Calculations on GaLi2PrS4 (I-42m, no. 121) (carriers: electrons) with full matrix elements in PBEsol, on HSE06's bands yield a μn computed using full matrix elements of 10 cm²/Vs.
Calculations on Ge5S6 (F-43m, no. 216) (carriers: both) with full matrix elements in PBEsol, on HSE06's bands yield a μn computed using full matrix elements of 530 cm²/Vs.
With full matrix elements in PBEsol, on HSE06's bands, we obtain for ordered CuIn0.5Ga0.5O2 (P-3m1, no. 164) a μn computed using full matrix elements of 190 cm²/Vs.
With full matrix elements in PBEsol, on HSE06's bands, we obtain for As4BeGa2Sn (I-4, no. 82) (carriers: electrons) (remark: not converged) a μn computed using full matrix elements of 2300 cm²/Vs.
With full matrix elements in PBEsol, on HSE06's bands, we obtain for Ag3F7Ge (Cm, no. 8) a μn computed using full matrix elements of 15 cm²/Vs and a mobility of holes computed using the full matrix elements of 0.0 cm²/Vs.
Calculations on BeP2 (Pna2_1, no. 33) (carriers: electrons) with full matrix elements in PBEsol, on HSE06's bands yield a μn computed using full matrix elements of 600 cm²/Vs.
With full matrix elements in PBEsol, on HSE06's bands, we obtain for monoclinic Ga2O3 (carriers: electrons) a μn computed using full matrix elements of 280 cm²/Vs.
With full matrix elements in PBEsol, on HSE06's bands, we obtain for ordered W0.5Mo0.5S2 (Pmma, no. 51) (carriers: electrons) a μn computed using full matrix elements of 34 cm²/Vs.